DFT results

r²SCAN gives monoclinic SnSiO4 [P2] (+1% uniaxial strain along [010]) a theoretical band gap of 2.87 eV. GGA-PBEsol gives orthorhombic GeSiO4 [C2221] (-1% uniaxial strain along [001]) a volume of 14.5 Å³/atom.